{"compound": "RuNiGeSi", "space_group": "P2_1", "system": "(100) face, 9.4 Å slab", "method": "PBE", "surface energy per unit area [J/m²]": 1.5}